PBEsol run on RbK3Ge2I8 (space group Amm2, orthorhombic) (remark: doubtful: it relaxed to a cell whose proportions differ from the given one's by over 8%) finished: calculated bandgap = 0.83 eV
HSEsol+SOC run on Ca6Si2NF (space group Fm-3m, cubic) finished: calculated bandgap = 0.63 eV
HSE12s run on AgPd2W(110) surface (space group P4/mmm, tetragonal), slab thickness = 3.9 Å finished: calculated bandgap = 0.00 eV
HSEsol run on Zn2Cd3S2Se3(11-20) surface (space group R3m, rhombohedral), slab thickness = 6.1 Å finished: calculated bandgap = 2.61 eV